Calculated properties

When S2 Sn1 Te2 Ti1 in Pm (on the lattice of SnGeS2Te2) is calculated with LDA, the calculated bandgap is 0.00 eV.

We ran HSE06@PBE on Hf1 P2 S6 in Fdd2 (+1% biaxial strain in the (001) plane) and found that its calculated bandgap is 3.44 eV.